Calculated properties

## a-InGaZnO$_{4}$ (low density, 4.75 g/cc), O atom (neighbours Ga at 1.87 Å (which has 4 O), In at 2.09 Å (6 O), In at 2.12 Å (5 O)), melt-quench model no. 5, without defects, 1 eV smearing, energy calibration from the experimental ZnO peak position
r2SCAN with half a core hole results
remark: not checked against measurements; a learned potential made the glass
absolute height of the 1st of 4 peaks in the oxygen K-edge absorption spectrum: 0.89 Mb
O K-edge absorption cross section at the 2nd of 4 peaks: 0.80 Mb
σ$_{peak}$ (O K-edge XAS, peak 3 of 4): 1.12 Mb
peak absorption cross section σ$_{peak}$ at the oxygen K edge (4th peak out of 4): 0.38 Mb